Computed values

formula; space group; method; electronic DOS at the Fermi energy [per eV per atom]
LaCu₂Sn; P6₃/mmc; DFT-r2SCAN; 0.86
Pt₂AuIn₂; Immm; DFT-r2SCAN; 0.34
TiTaNi₁₄; P4/mmm; DFT-r2SCAN; 0.74
Pd₃S₈; R3̄; DFT-r2SCAN; 0.39